## clean Ru(0001), full inhibitor layer of benzenethiol (bound by PhSH → C6H5S* + ½ H2), 1.9 molecules per nm² in a 1.57 nm² surface cell
r²SCAN+rVV10 results
average length of the S–Ru bonds anchoring the molecules to the surface: 2.54 Å
average length of the C–Ru bonds anchoring the molecules to the surface: 2.32 Å
average Bader charge on each molecule's largest adsorbed fragment: -0.84 e
change in surface dipole moment per simulation cell from the uninhibited surface (positive when its positive end faces outward): 1.12 e Å